First-principles data

## hexagonal YPt₃Ni₂ [P6/mmm, No. 191], neutral Ni vacancy, 36-atom cell
PBEsol+DMFT results
largest lasting moment of a d shell in the paramagnet: 0.228 μB
largest instantaneous moment of a d shell: 1.038 μB